Calculated properties

At the r2SCAN+rVV10 level, the reaction MoCp2H2 → MoH(C5H5)2* + H* (MoCp2H2 = bis(cyclopentadienyl)dihydridomolybdenum) at a full inhibitor layer of bis(dimethylamino)dimethylsilane (bound by SiMe2(NMe2)2 → SiC4H12N* + C2H6N*; 1.3 per nm²), less one molecule per cell, on bare W(110) surface (supercell area of 1.48 nm²) shows an atoms-in-molecules (AIM) charge of the reacting W atom at the transition state of 0.16 e, an atoms-in-molecules (AIM) charge of the reacting Mo atom at the transition state of 0.82 e and an atoms-in-molecules (AIM) charge of the reacting H atom at the transition state of -0.41 e.